r2SCAN on HSE06 geometries predicts that Cu_i-Lu_Hf in monoclinic hafnium dioxide (P2_1/c) (-1 charge state, S = 1/2, symmetry close to C1) (remark: this charge is never the stable one) has a total net spin on copper atoms of 0.27 electrons, a total net spin on hafnium atoms of 0.37 electrons, a total net spin on lutetium atoms of 0.00 electrons and a total net spin on oxygen atoms of 0.36 electrons. HSE06 on r2SCAN geometries gives an O atom (bonded to 3 Ga; 2.58 Å from the defect) at interstitial H (charge -1; as H on metal; nearest metals Ga at 1.5 Å, Ga at 2.5 Å, Ga at 3.0 Å, Ga at 3.1 Å and Ga at 3.3 Å) in amorphous oxide of In and Ga in the atomic ratio 1:2 (remark: such values missed their lab check; a learned potential made the glass; usually not the lowest form at this charge) a nuclear quadrupole coupling constant C_Q of ¹⁷O of 5.86 MHz. DFT (PBEsol) gives the band of the C-H stretch of CH3 bonded to three Mo (the highest in wavenumber of 3 such; one mode per cell) at the reacting site after the step InMe3 → InMe2* + Me* on clean Mo(110) (simulation cell of 1.1 nm²) (remark: not checked against measurements; the product may have lower forms) an out-of-plane IR intensity per cell of 0.3 km/mol. PBEsol ΔSCF on r2SCAN geometries gives an N atom (bonded to 1 N at 1.41 Å and 4 Ti at 2.02 to 2.26 Å; 2.7 Å from the defect's centre; in the electrode's outer plane) at interstitial O (2.3 Å into the electrode from the electrode's outer plane) in a stack of TiN(001)/a-ZrO2/TiN(001) (+5.2 O/nm²) (remark: atoms' shifts narrowly missed their lab check; one small model of the interface; includes a wider rearrangement of the stack; atoms move off their sites) a N 1s core-electron binding energy (CEBE) from the Fermi level, with one-line calibration to experiment of 398.16 eV, a shift in the nitrogen 1s binding energy from its average in the interior of the electrode in the structure without the defect of 0.67 eV, a N 1s core-level shift in the initial-state approximation, relative to the average for atoms inside the electrode in the absence of the defect of 0.47 eV and a final-state shift ΔE_final(N 1s) from the defect-free electrode-interior average of 0.20 eV. hybrid DFT (HSE06) predicts that V_O-Ga_Al in corundum (aluminium oxide) (total magnetization (μB): 0 for q = 0, 1 for q = -1) (remark: such values missed their lab check) has a Franck–Condon shift dFC in charge state 0, from the geometry of charge state -1 of 1.61 eV, a dimensionless Huang–Rhys coupling constant S for the defect relaxing in charge state 0 from its charge -1 geometry of 36, a ħω_eff, charge state q = 0, along the 0/-1 configuration coordinate of 37 meV, a Franck–Condon shift dFC in charge state -1, from the geometry of charge state 0 of 1.46 eV, a dimensionless Huang–Rhys coupling constant S for the defect relaxing in charge state -1 from its charge 0 geometry of 33 and a ħω_eff, charge state q = -1, along the 0/-1 configuration coordinate of 36 meV. HISS predicts that substitutional Cu on an Ga site near the amorphous Al2O3/amorphous InGa3Zn2O8 interface (distance to interface 1 = 0.4 Å, in a-InGa3Zn2O8, O coordination number 4) (remark: one site in one model; includes a wider rearrangement of the stack; not converged with the cell's size; its depth differs with its charge) has an effective correlation energy U for defect charge q = +2 of 1.39 eV and an effective correlation energy U for defect charge q = +1 of -0.29 eV. hybrid DFT (HSE06) predicts that the Ir_Ga defect in gallium(III) arsenide (GaAs) (minimum-energy configuration at every charge state) has a hydrostatic strain-induced shift in formation energy for charge state q = +1 at ΔV/V = -1.5%, with EF at the valence band maximum of -14 meV, a hydrostatic strain-induced shift in formation energy for charge state q = +1 at ΔV/V = +1.5%, with EF at the valence band maximum of 15 meV, a strain-induced change in formation energy of the defect in charge state +1 with the Fermi level at the valence band maximum, most favourable orientation, (001) biaxial strain of -2% of -62 meV, a strain-induced change in formation energy of the defect in charge state +1 with the Fermi level at the valence band maximum, most favourable orientation, (001) biaxial strain of +2% of 89 meV, a strain-induced shift in formation energy for the lowest-energy defect orientation, uniaxial stress along [110], -1% strain, q = +1, EF = E_VBM of 37 meV and a strain-induced shift in formation energy for the lowest-energy defect orientation, uniaxial stress along [110], +1% strain, q = +1, EF = E_VBM of -9 meV. RPBE-D3//r2SCAN+rVV10 gives GaEt3 adsorbed on bare β-Si3N4(0001) (coverage 0.67 per nm², reacted: split into GaC2H5 (on N) and 2 × C2H5 (on Si), 2 Ga-C bonds opened) (remark: not checked against measurements; the surface is metastable, as it has a lower form; other products may be lower) an adsorption energy with surface reaction, referenced to the gas-phase molecule (exothermic negative) of -4.84 eV. rev-vdW-DF2 gives an AP-stacked CdI2-type ZnCl2-on-HfS2 bilayer in the AbC BaC registry (stacking listed bottom to top, anions in uppercase, layers strained to a common in-plane lattice constant) (remark: not checked against measurements) a relative stacking energy (AbC AcB set to zero) of 7.91 meV per unit cell, an interlayer distance between facing atomic planes of 3.092 Å, a potential step (top vacuum minus bottom vacuum) of 48.7 mV, an interlayer shear frequency ωS in the rigid-layer model of 13.9 cm⁻¹ and an interlayer breathing mode of rigid layers of 33.7 cm⁻¹. DFT (r2SCAN) predicts that indium metal (In) (I4/mmm) (body-centred tetragonal structure, in shear on (011) along [100], other stresses relaxed) (remark: this method missed its lab check; in r2SCAN the structure is unstable, or nearly so, even before it's strained; so low a stress is rough, and there may be a later peak; the functionals may not fail in the same way; earlier instabilities weren't tested) has an ideal-strength-to-shear-modulus ratio of 0.049. r2SCAN on HSE06 geometries gives Sc_Ga-Li_Ga in gallium(III) nitride (GaN) (charge -1, spin 1/2, about C1 symmetry, nucleus: Ga with 4 N at 1.93 to 1.95 Å, 1.94 Å from the atom with the most spin, the lower in isotropic coupling's size of 2 such) a nuclear quadrupole coupling constant (NQCC) of gallium-69 of 12.7 MHz and an atomic spin population (Voronoi partitioning) of -0.007 electrons. DFT (r2SCAN) gives interstitial O near the interface of SiO2 on Si0.5Ge0.5(001) strained to Si (1.7 Å into the Si0.5Ge0.5 from interface 1, bonded to 2 Si at charge 0, bonded to 3 Si at charge -2, Fermi level at the VBM of Si0.5Ge0.5, against O2 molecules) (remark: one site in one model; its depth differs with its charge; not checked against measurements) a formation energy, charge state -1 of -0.48 eV and a formation energy, charge state -2 of -0.15 eV. DFT (r2SCAN) gives an O atom (bonded to 3 In and 1 Ga; 2.79 Å from the defect) at an O vacancy holding one H (charge +1; as H on metal; the missing O was bonded to 1 In, 1 Ga and 1 Zn; nearest metals Ga at 1.7 Å, In at 2.0 Å, Zn at 3.2 Å, Ga at 3.2 Å and In at 3.7 Å) in amorphous In-Ga-Zn-O (In:Ga:Zn = 3:2:1) (remark: such values missed their lab check; a learned potential made the glass; includes a lasting rearrangement of the glass) a nuclear quadrupole coupling constant C_Q of ¹⁷O of 2.59 MHz and a η (EFG) of 0.41. rev-vdW-DF2 gives the SiH3Cl* → SiH3* + Cl* step on Si-terminated t-MoSi2(112) at a C6H6 precoverage of 1.8 nm⁻² (A = 1.65 nm²) (remark: this method missed its lab check on clean surfaces' barriers; the clean surface's cell may differ in width) a ΔEa,app (covered − clean), with gas-phase reference states of 0.19 eV. harmonic transition-state theory on optB88-vdW//rev-vdW-DF2 predicts that the loss of one O atom from adsorbed HCHO to the Rh(111) surface, leaving CH2* and O*, at a PF3 precoverage of 3.0 per nm² (A = 1.01 nm²) (remark: the same calculation in rev-vdW-DF2 missed its lab check on clean surfaces' barriers; any barrier to entering the layer is left out) has a common logarithm of the reaction probability per surface collision from the gas phase at 300 °C, layer blocking not included of -3.3. hybrid DFT (HSE06) predicts that an O vacancy with added NH near the interface of amorphous La2O3 on amorphous SiO2 (0.5 angstroms inside the La2O3 (amorphous) from interface 1) (remark: one site in one model; a metastable level; the glass itself may hold the carrier; this method missed its lab check) has an Et − Ev (+1/0), a-La2O3 of 0.98 eV.